BaF₂(111)/Y₃TaO₇(110) by r2SCAN+rVV10 => work of separation 1.03 J/m², shortest distance across 2.11 Å, interface dipole -1.46 eV